Task: estimate the r²SCAN result for the RuCo6(10-11) surface in R-3 (4.1 Å film).
Answer: E_surf 2.67 J m-2

Q: What does HSE give for the Hf6MnZn5(001) surface in Immm (20.5 Å film) (remark: doubtful: it includes the strain energy of another functional's geometry)?
A: The E_surf is 1.90 J m-2.

Q: What does PET-OMat-S (machine-learned potential) give for the ZrV2B2(100) surface in I4/mmm (5.1 Å film)?
A: The E_surf is 2.93 J m-2.

Task: estimate the GGA-PBEsol result for the (11-20) surface of ZrNbCAs in P-3m1 (5.0 Å film).
Answer: E_surf 2.42 J m-2

Task: estimate the r2SCAN+D3(BJ) result for the SrN(001) surface in C2/m (19.9 Å film).
Answer: E_surf 0.71 J m-2

Task: estimate the GGA-PBEsol result for the RhCoNiAl3(11-20) surface in P3m1 (6.1 Å film).
Answer: E_surf 1.94 J m-2

Q: What does HSE give for the Co2P2O7(010) surface in P2_1/c (9.7 Å film) (remark: not the ground state)?
A: The E_surf is 0.54 J m-2.

Task: estimate the MACE-MPA-0 (machine-learned potential) result for the Cu2PS4(100) surface in I-42m (13.3 Å film).
Answer: E_surf 0.20 J m-2

Task: estimate the DFT-LDA result for the Ga2SiSe(110) surface in I-42d (4.0 Å film) (remark: doubtful: it includes the strain energy of another functional's geometry).
Answer: E_surf 0.64 J m-2

Q: What does r²SCAN give for the Rb2TeO2F4(110) surface in C2/m (10.4 Å film)?
A: The E_surf is 0.21 J m-2.

Q: What does HSEsol give for the La3Rh2CuIn3(10-10) surface in P-62m (19.5 Å film) (remark: doubtful: it includes the strain energy of another functional's geometry)?
A: The E_surf is 1.15 J m-2.

Q: What does r2SCAN+SOC give for the YbZnSn(10-10) surface in P6_3mc (8.0 Å film) (remark: doubtful: it includes the strain energy of another functional's geometry)?
A: The E_surf is 1.24 J m-2.